Formula & System & Method & Result \\
\hline
diamond (carbon) & In$_{\mathrm{C}}$, charge +1, spin 1, about C3v symmetry & r²SCAN on HSE06 geometries & spin population summed over all C atoms 1.87 electrons; spin population summed over all In atoms 0.13 electrons \\
4H-carborundum & Cl$_{\mathrm{C}}$–Si$_{\mathrm{C}}$ center, 4H polytype, charge +2, spin 1/2, on the hexagonal site of C and the quasi-cubic site of C, about Cs symmetry & DD-PBE0 on HSE06 geometries & spin population summed over all C atoms 0.27 electrons; spin population summed over all Cl atoms 0.02 electrons; spin population summed over all Si atoms 0.71 electrons \\